{"compound": "Pb2ZrRuO6", "space_group": "P4/mmm, no. 123", "method": "GGA-PBE", "ρ_calc [g/cm³]": 8.510, "mean distance to the closest neighbouring atom [Å]": 2.183, "lattice parameter a [Å]": 4.098, "c-axis lattice parameter [Å]": 8.165, "mean distance d_avg of the 6 nearest atoms from the Ru site [Å]": 2.024}
{"compound": "AlScInN3", "space_group": "C2/m, no. 12", "system": "ordered, space group C2, 57% unlike pairs", "method": "GGA-PBEsol", "ρ_calc [g/cm³]": 5.903, "mean distance to the closest neighbouring atom [Å]": 2.136, "lattice parameter a [Å]": 5.425, "cell length b [Å]": 9.261, "c-axis lattice parameter [Å]": 5.441, "conventional-cell β [°]": 109.7}
{"compound": "La2In3Sn2Pb", "space_group": "Pmmm, no. 47", "method": "GGA-PBE", "ρ_calc [g/cm³]": 7.898, "mean distance to the closest neighbouring atom [Å]": 3.368, "lattice parameter a [Å]": 4.823, "cell length b [Å]": 4.895, "c-axis lattice parameter [Å]": 9.500, "mean distance d_avg of the 12 nearest atoms from the La site [Å]": 3.411}
{"compound": "cubic perovskite CsHgF3", "space_group": "Pm-3m, no. 221", "method": "GGA-PBEsol", "ρ_calc [g/cm³]": 6.746, "mean distance to the closest neighbouring atom [Å]": 2.480, "lattice parameter a [Å]": 4.581, "mean distance d_avg of the 6 nearest atoms from the Hg site [Å]": 2.290, "experiment": "a = 4.57 Å (cubic perovskite)"}
{"compound": "Tl4C3", "space_group": "R-3m, no. 166", "method": "GGA-PBEsol", "ρ_calc [g/cm³]": 10.72, "mean distance to the closest neighbouring atom [Å]": 2.306, "lattice parameter a [Å]": 3.824, "c-axis lattice parameter [Å]": 31.33, "mean distance d_avg of the 4 nearest atoms from the Tl site [Å]": 2.449}
{"compound": "HfNb3O8", "space_group": "C2/m, no. 12", "method": "GGA-PBE", "ρ_calc [g/cm³]": 6.636, "mean distance to the closest neighbouring atom [Å]": 2.051, "lattice parameter a [Å]": 9.809, "cell length b [Å]": 6.110, "c-axis lattice parameter [Å]": 4.887, "conventional-cell β [°]": 90.75}
{"compound": "RbAgO", "space_group": "I4/mmm, no. 139", "system": "initial symmetry I-4", "method": "r2SCAN meta-GGA", "ρ_calc [g/cm³]": 4.748, "mean distance to the closest neighbouring atom [Å]": 2.310, "lattice parameter a [Å]": 10.05, "c-axis lattice parameter [Å]": 5.802, "d_min(Ag–any atom) [Å]": 2.052, "experiment": "a = 10.025, c = 5.67 Å"}
{"compound": "EuSnNSb", "space_group": "P3m1, no. 156", "method": "GGA-PBE", "ρ_calc [g/cm³]": 6.840, "mean distance to the closest neighbouring atom [Å]": 2.415, "lattice parameter a [Å]": 3.711, "c-axis lattice parameter [Å]": 8.273, "mean radius of the first coordination shell around the antimony site [Å]": 2.898}
{"compound": "TaPbCSn", "space_group": "P3m1, no. 156", "method": "rev-vdW-DF2", "ρ_calc [g/cm³]": 10.64, "mean distance to the closest neighbouring atom [Å]": 2.421, "lattice parameter a [Å]": 3.352, "c-axis lattice parameter [Å]": 16.64, "mean radius of the first coordination shell around the tantalum site [Å]": 2.976}
{"compound": "TaWCN", "space_group": "R3m, no. 160", "method": "GGA-PBEsol", "ρ_calc [g/cm³]": 15.24, "mean distance to the closest neighbouring atom [Å]": 2.134, "lattice parameter a [Å]": 3.115, "c-axis lattice parameter [Å]": 15.20, "mean distance d_avg of the 6 nearest atoms from the W site [Å]": 2.219}
{"compound": "B2 AlPd", "space_group": "Pm-3m, no. 221", "system": "-1.6% uniaxial deformation along [110]", "method": "GGA-PBEsol", "ρ_calc [g/cm³]": 7.894, "mean distance to the closest neighbouring atom [Å]": 2.620, "distance from palladium to the closest atom in its first coordination shell [Å]": 2.620, "largest Pd–ligand distance in the first coordination shell [Å]": 2.644, "average strain perpendicular to the loading direction [%]": 0.627, "experiment": "unstrained AlPd (cubic, Pm-3m): density 7.812 g/cm³ (phase stable above 1128 K, X-ray)"}
{"compound": "WReO6", "space_group": "Fm-3m, no. 225", "method": "GGA-PBEsol", "ρ_calc [g/cm³]": 7.125, "mean distance to the closest neighbouring atom [Å]": 1.884, "lattice parameter a [Å]": 7.574, "d_min(W–any atom) [Å]": 1.906}
{"compound": "Pt2Re2Se7Te", "space_group": "Pm", "method": "PBE+D3(BJ)", "ρ_calc [g/cm³]": 9.757, "mean distance to the closest neighbouring atom [Å]": 2.523, "lattice parameter a [Å]": 6.203, "cell length b [Å]": 3.242, "c-axis lattice parameter [Å]": 12.21, "conventional-cell β [°]": 90.42}
{"compound": "BiSbSe3", "space_group": "Cm, no. 8", "method": "PBE+D3(BJ)", "ρ_calc [g/cm³]": 6.916, "mean distance to the closest neighbouring atom [Å]": 2.841, "lattice parameter a [Å]": 7.084, "cell length b [Å]": 12.26, "c-axis lattice parameter [Å]": 9.705, "conventional-cell β [°]": 104.1}
{"compound": "Y2GaAlAs4", "space_group": "Cm, no. 8", "method": "GGA-PBEsol", "ρ_calc [g/cm³]": 4.281, "mean distance to the closest neighbouring atom [Å]": 2.538, "lattice parameter a [Å]": 16.05, "cell length b [Å]": 4.226, "c-axis lattice parameter [Å]": 7.303, "conventional-cell β [°]": 116.0}
{"compound": "BaPbZrHfO6", "space_group": "P4mm", "method": "GGA-PBE", "ρ_calc [g/cm³]": 7.962, "mean distance to the closest neighbouring atom [Å]": 2.221, "lattice parameter a [Å]": 4.190, "c-axis lattice parameter [Å]": 8.436, "mean radius of the first coordination shell around the hafnium site [Å]": 2.044}
{"compound": "SnPbO2", "space_group": "Cm, no. 8", "method": "rVV10", "ρ_calc [g/cm³]": 7.762, "mean distance to the closest neighbouring atom [Å]": 2.205, "lattice parameter a [Å]": 5.183, "cell length b [Å]": 4.873, "c-axis lattice parameter [Å]": 12.12, "conventional-cell β [°]": 90.06}
{"compound": "Si2CGe", "space_group": "R3m", "method": "GGA-PBEsol", "ρ_calc [g/cm³]": 3.944, "mean distance to the closest neighbouring atom [Å]": 2.032, "lattice parameter a [Å]": 3.362, "c-axis lattice parameter [Å]": 18.16, "mean radius of the first coordination shell around the silicon site [Å]": 1.985}
{"compound": "NbW3Se4Te4", "space_group": "P3m1", "method": "r²SCAN+rVV10", "ρ_calc [g/cm³]": 8.663, "mean distance to the closest neighbouring atom [Å]": 2.617, "lattice parameter a [Å]": 3.455, "c-axis lattice parameter [Å]": 27.27, "mean distance d_avg of the 6 nearest atoms from the Nb site [Å]": 2.678}
{"compound": "Nb2S2SeTe", "space_group": "P3m1, no. 156", "method": "PBE+D3(BJ)", "ρ_calc [g/cm³]": 6.091, "mean distance to the closest neighbouring atom [Å]": 2.561, "lattice parameter a [Å]": 3.394, "c-axis lattice parameter [Å]": 12.48, "mean distance d_avg of the 6 nearest atoms from the Nb site [Å]": 2.581}
{"compound": "Pb2LaNbO6", "space_group": "P4/mmm, no. 123", "method": "GGA-PBEsol", "ρ_calc [g/cm³]": 7.751, "mean distance to the closest neighbouring atom [Å]": 2.245, "lattice parameter a [Å]": 4.312, "c-axis lattice parameter [Å]": 8.553, "mean distance d_avg of the 6 nearest atoms from the La site [Å]": 2.233}
{"compound": "Ni2MnGa", "space_group": "Fm-3m, no. 225", "system": "ε_biax = -0.5% in the (001) plane", "method": "GGA-PBE", "ρ_calc [g/cm³]": 8.201, "mean distance to the closest neighbouring atom [Å]": 2.516, "distance from gallium to the closest atom in its first coordination shell [Å]": 2.516, "largest Ga–ligand distance in the first coordination shell [Å]": 2.516, "εzz (z normal to the (001) plane) [%]": 1.040, "experiment": "unstrained Ni2MnGa (L21, Fm-3m): density 8.13 g/cm³ (293 K, X-ray density from cell 5.827 A, X-ray diffraction)"}
{"compound": "Sc2RuAlO6", "space_group": "P4/mmm, no. 123", "method": "GGA-PBEsol", "ρ_calc [g/cm³]": 5.020, "mean distance to the closest neighbouring atom [Å]": 1.971, "lattice parameter a [Å]": 3.717, "c-axis lattice parameter [Å]": 7.518, "mean distance d_avg of the 12 nearest atoms from the Sc site [Å]": 2.642}
{"compound": "Cu2InScO4", "space_group": "P2/m", "method": "r2SCAN meta-GGA", "ρ_calc [g/cm³]": 5.463, "mean distance to the closest neighbouring atom [Å]": 1.912, "lattice parameter a [Å]": 5.675, "cell length b [Å]": 3.268, "c-axis lattice parameter [Å]": 6.043, "conventional-cell β [°]": 107.9}
{"compound": "SnNF", "space_group": "F-43m", "method": "GGA-PBEsol", "ρ_calc [g/cm³]": 7.053, "mean distance to the closest neighbouring atom [Å]": 2.264, "lattice parameter a [Å]": 5.228, "mean distance d_avg of the 8 nearest atoms from the Sn site [Å]": 2.264}
{"compound": "Na6GeTe", "space_group": "Pmmm, no. 47", "method": "GGA-PBEsol", "ρ_calc [g/cm³]": 1.875, "mean distance to the closest neighbouring atom [Å]": 2.918, "lattice parameter a [Å]": 5.423, "cell length b [Å]": 5.877, "c-axis lattice parameter [Å]": 9.398, "mean distance d_avg of the 8 nearest atoms from the Ge site [Å]": 3.002}
{"compound": "SnSi2O6", "space_group": "C222, no. 21", "method": "r2SCAN meta-GGA", "ρ_calc [g/cm³]": 3.091, "mean distance to the closest neighbouring atom [Å]": 1.646, "lattice parameter a [Å]": 5.188, "cell length b [Å]": 9.558, "c-axis lattice parameter [Å]": 5.869, "mean distance d_avg of the 4 nearest atoms from the Sn site [Å]": 1.923}
{"compound": "Ga4AsSb3", "space_group": "Amm2", "system": "Amm2 order with 42% unlike pairs", "method": "r2SCAN meta-GGA", "ρ_calc [g/cm³]": 5.462, "mean distance to the closest neighbouring atom [Å]": 2.562, "lattice parameter a [Å]": 4.262, "cell length b [Å]": 8.523, "c-axis lattice parameter [Å]": 12.04}
{"compound": "Al2PSb", "space_group": "R-3m, no. 166", "method": "GGA-PBE", "ρ_calc [g/cm³]": 4.314, "mean distance to the closest neighbouring atom [Å]": 2.636, "lattice parameter a [Å]": 3.708, "c-axis lattice parameter [Å]": 20.04, "mean distance d_avg of the 6 nearest atoms from the Al site [Å]": 2.725}
{"compound": "AgAl2Au", "space_group": "Cmmm, no. 65", "method": "DFT-LDA", "ρ_calc [g/cm³]": 9.075, "mean distance to the closest neighbouring atom [Å]": 2.625, "lattice parameter a [Å]": 2.852, "cell length b [Å]": 5.209, "c-axis lattice parameter [Å]": 8.837, "mean distance d_avg of the 10 nearest atoms from the Al site [Å]": 2.810}
{"compound": "Pb2ZrSnO6", "space_group": "Cm", "method": "GGA-PBE", "ρ_calc [g/cm³]": 8.121, "mean distance to the closest neighbouring atom [Å]": 2.128, "lattice parameter a [Å]": 5.963, "cell length b [Å]": 5.914, "c-axis lattice parameter [Å]": 8.354, "conventional-cell β [°]": 90.97}
{"compound": "YAl3N4", "space_group": "Cm, no. 8", "method": "GGA-PBEsol", "ρ_calc [g/cm³]": 3.852, "mean distance to the closest neighbouring atom [Å]": 1.931, "lattice parameter a [Å]": 11.82, "cell length b [Å]": 3.273, "c-axis lattice parameter [Å]": 5.735, "conventional-cell β [°]": 118.6}